formula & symmetry & system & theory & remark & result \\
\hline
amorphous In-Ga-Zn oxide (In:Ga:Zn = 2:3:1) & - & O atom (bonded to 1 In and 2 Ga at 1.83 to 2.13 Å) (the higher in coupling of 2 such), defect-free, quenched sample 7 & LAK on r²SCAN geometries & such values missed their lab check; a learned potential made the glass & ¹⁷O NMR quadrupolar coupling parameter C_Q 5.12 MHz \\
an O vacancy near the interface of orthorhombic Hf0.5Zr0.5O2(100) on amorphous Al2O3 & - & 0.0 Å into the amorphous Al2O3 from interface 1, total charge +2, reaction: H in the O vacancy + H on a nearby anion → the vacancy + H2 & r²SCAN + harmonic transition-state theory & one path at one site in one model; only H's modes are counted; no tunnelling; not checked against measurements & factor by which the forward reaction is faster with hydrogen than with deuterium at 125 °C 3.2; factor by which the forward reaction is faster with hydrogen than with deuterium at 400 °C 2.2 \\
monoclinic HfO2 & P21/c & N on O's site next to S on O's site, charge +1, at a 3-fold site of O, C1 symmetry, local vibrational mode: the only one & r2SCAN & its lab check passed, but had no case like this; may lie within the host's longitudinal optical band & vibrational isotope shift Δν in the harmonic approximation with the defect's S changed from ³²S to ³⁴S -2.4 cm⁻¹ \\
the reaction H2* → 2 H* on Ru(0001) precovered with 0.6 cymene per nm² & - & 1.59 nm² cell, cymene: p-cymene & RPBE//rev-vdW-DF2 & any barrier to entering the layer is left out & saddle-point energy with respect to the gaseous reactant -0.21 eV \\
wurtzite GaN & - & defect pair of O on the N site and S on the N site, net spin 1 μB at charge +1 and 0 μB at charge 0 & DD-r²SCAN & one charge is never the lowest (negative U); the pair isn't bound at some charges & mass-weighted atomic displacement between the relaxed +1 and 0 charge states 4.47 amu^½ Å; max. atomic displacement, +1/0 0.69 Å \\
the reaction O2* → 2 O* on Rh(211) precovered with 1.7 acac per nm² & - & 1.78 nm² cell, acac: acetylacetonate & harmonic transition-state theory on RPBE//rev-vdW-DF2 & any barrier to entering the layer is left out & log10 of the reactive sticking probability at 300 °C, assuming no blocking by the layer 0.0 \\
gas-phase ligand exchange between AlF$_{3}$ and SiCl(CH$_{3}$)$_{3}$ to form AlClF$_{2}$ and SiF(CH$_{3}$)$_{3}$ & - & - & transition-state theory with Eckart tunneling on r²SCAN-D4//ωB97X-D3(BJ) & not checked against measurements; overstated, as the saddle lies below the reactants & log10(k$_{∞}$/cm³ molecule⁻¹ s⁻¹) at 100 °C -10.9; log10(k$_{∞}$/cm³ molecule⁻¹ s⁻¹) at 200 °C -11.7; log10(k$_{∞}$/cm³ molecule⁻¹ s⁻¹) at 300 °C -12.1; log10(k$_{∞}$/cm³ molecule⁻¹ s⁻¹) at 400 °C -12.4 \\
pristine Ir(111) & - & ordered monolayer of the phosphonic acid C11H23O3P (R-PO(OH)2 → RPO3H* + ½ H2, R = undec-10-enyl), 4.49 molecules per nm², 2 per cell & BEEF-vdW on rev-vdW-DF2 geometries & not checked against measurements & work function of the bare surface 5.72 eV \\
CH adsorbed on the mixed aluminum/cobalt-terminated (110) face of CoAl already carrying 14.3 aluminum adatoms per square nanometer & - & 0.91 nm² cell & rev-vdW-DF2 & the surface itself rearranges & d(C_ads–Al_surf), shortest 1.98 Å; C–H bond length in the adsorbate 1.11 Å \\
wurtzite AlN & - & W on the Al site, charge +2, spin 1/2, about Cs symmetry & r²SCAN on HSE06 geometries & - & total spin population on the Al atoms 0.09 electrons; total spin population on the N atoms 0.22 electrons; total spin population on the W atoms 0.69 electrons \\
clean Ge(001)-2×1 & - & reaction GeH3SiH3(g) → GeH3* + SiH3* (dissociative adsorption; the two halves go to facing atoms of two dimer rows) at whichever two nearby dimer atoms give the lowest path (bare Ge and bare Ge), 2.56 nm² cell & r²SCAN+rVV10 & - & d(Ge–Ge) at the TS (bond formed) 2.68 Å; transition-state interatomic distance of the Si–Ge bond made in the reaction 2.90 Å; d(Ge–Si) at the TS (bond cleaved) 2.65 Å; lower limit of the transition-state imaginary frequency 142 cm⁻¹ \\
alpha-Al$_{2}$O$_{3}$ & R$\bar{3}$c & defect pair of F on the O site and Zr on the Al site, charge +1, spin 1/2, about C1 symmetry, nucleus: Al with 6 O at 1.84 to 2.00 Å, 3.56 Å from the atom with the most spin & r²SCAN on HSE06 geometries & - & aluminum-27 nuclear quadrupole coupling eQV_zz/h -4.98 MHz; Voronoi spin population of the atom 0.004 electrons \\
zinc-blende InP & - & Cr on the In site, net spin 3 μB at charge 0 and 4 μB at charge -1 & r2SCAN & such values missed their lab check & relaxation energy in charge state 0, from the equilibrium geometry of charge state -1 0.16 eV; Huang–Rhys factor S for relaxation in charge state 0 from the geometry of charge state -1 11; effective vibrational energy ħΩ of the charge 0 state along the 0/-1 configuration coordinate 13 meV; relaxation energy in charge state -1, from the equilibrium geometry of charge state 0 0.16 eV; Huang–Rhys factor S for relaxation in charge state -1 from the geometry of charge state 0 11; effective vibrational energy ħΩ of the charge -1 state along the 0/-1 configuration coordinate 13 meV \\
the reaction CH2C(CH)CH2* → CH2C(C)CH2* + H* on Al-terminated NiAl(100) & - & - & r²SCAN+rVV10//rev-vdW-DF2 & not checked against measurements & reaction energy with each species adsorbed separately 0.46 eV \\
rearranged form of bare β-Si3N4(0001) & - & one impact of a neutral 15 eV Ar atom, incident along the normal, aimed at a point 0.1 Å from the middle of the widest gap between the top atoms, on a line that passes 0.24 Å from N 1.7 Å below the top and 1.54 Å from Si 1.9 Å below the top, slab at 0 K, at the moment of the greatest force on the projectile & r²SCAN molecular dynamics & one trajectory, not a mean & force F exerted on the projectile 16.5 eV/Å; distance from the impinging particle to its closest nitrogen neighbor 1.90 Å; signed depth of the projectile from the uppermost host atom (positive downward) 0.11 Å; projectile KE 6.51 eV \\
a-GaZnO (Ga:Zn = 2:1) & - & Ga atom (bonded to 4 O at 1.83 to 1.95 Å), defect-free, quenched sample 8 & LAK on r²SCAN geometries & such values missed their lab check; a learned potential made the glass & ⁷¹Ga NMR quadrupolar coupling parameter C_Q 25.7 MHz \\